Computed values

At the hybrid DFT (HSE06) level, TlSbF₆ (thallium hexafluoroantimonate) [C2/m] (-0.5% biaxial strain parallel to (001)) shows a calculated smallest valence-to-conduction band gap at the same k-point of 5.544 eV.
According to HISS, BeZn2CdSe4 [P-42m] has a calculated smallest valence-to-conduction band gap at the same k-point of 2.885 eV.
According to DD-PBE0, Pb₂CdSnSe₄ [R3m] (+1.6% axial strain along [0001] at fixed cross-section) has a calculated smallest valence-to-conduction band gap at the same k-point of 0.699 eV.
According to r2SCAN+D4, K₄H₂ClBr [P2/m] (+3% biaxial strain parallel to (001)) has a calculated smallest valence-to-conduction band gap at the same k-point of 4.196 eV.
According to hybrid DFT (HSE06), SrZnS₂O₈ [P3̄m1] has a calculated smallest valence-to-conduction band gap at the same k-point of 6.952 eV.
According to DSH, B1 silver(I) bromide has a calculated smallest valence-to-conduction band gap at the same k-point of 4.403 eV. When AgBr (phase not stated) is measured, the smallest direct gap is 4.44 eV (4.2 K, exciton peak plus binding energy, optical absorption).
At the DD-PBE0 level, Al4Te3SeAt4 [P1] (at 0.5 GPa) shows a calculated smallest valence-to-conduction band gap at the same k-point of 2.170 eV.
According to vdW-DF-cx, ScInAlN₃ [P3m1] (-2.25% axial strain along [11̄00] at fixed cross-section) has a calculated smallest valence-to-conduction band gap at the same k-point of 2.063 eV.